| compound | system | functional | remark | lowest-formation-energy charge state across the whole amorphous InGaZnO4 band gap [e] |
|---|---|---|---|---|
| an O vacancy near the interface of amorphous HfO2 on amorphous InGaZnO4 | 0.7 Å into the amorphous HfO2 from interface 2, at a site bonded to 2 Hf + 1 Zn | HSE06 | one site in one model; shallow levels aren't counted; a lower structure may be missing | 2 |